| compound | symmetry | method | net moment [μB per atom] |
|---|---|---|---|
| SrEuPd4Sn4 | P4mm | DFT-PBEsol | 0.69 |